Computed values

rev-vdW-DF2 predicts that CrMoO₆ [P2₁/m] has an electron effective mass of 1.62 electron masses.
r2SCAN predicts that Li2SrSnS4 [I-42m] has an electron effective mass of 0.67 electron masses.
r2SCAN gives MgZn₂O₃ [P3m1] (on the lattice of CdZn2O3) an electron effective mass of 0.24 electron masses.
PBE+D3(BJ) predicts that HfZr₃S₂Se₆ [Pm] (remark: doubtful: the gap is so narrow that the bands may be inverted) has an electron effective mass of 0.42 electron masses.
rev-vdW-DF2 gives Ga₂B₂N₃P [Pmm2] an electron effective mass of 0.58 electron masses.
revTPSS predicts that CdZnSn₄O₁₀ [Amm2] has an electron effective mass of 0.20 electron masses.
r2SCAN+rVV10 predicts that Cd4HgS5 [Imm2] (+2% biaxial strain in the (001) plane) has an electron effective mass of 0.12 electron masses.
r2SCAN predicts that ZrSi₂O₆ [C222] (at 3 GPa) has an electron effective mass of 0.57 electron masses.
LAK predicts that tetragonal BaO2 [I4/mmm] (+3.6% shear strain between [001] and [100]) has an electron effective mass of 0.58 electron masses.
PBE gives ZrGeO₄ (zirconium orthogermanate) [I4̄m2] an electron effective mass of 0.62 electron masses.
PW91 gives Na2Mg2CS [P4mm] an electron effective mass of 0.18 electron masses.
PBE gives NaCl-type rubidium hydride an electron effective mass of 0.48 electron masses.